Computed values

According to RPBE on rescaled r2SCAN geometries, a pair of substitutional tantalum (replacing ruthenium) and interstitial oxygen atoms in ruthenium (P63/mmc, No. 194) (supercell, N_sites = 96) (remark: not checked against measurements) has a binding energy (most stable structure identified, positive for attraction and negative for repulsion) of 0.560 eV.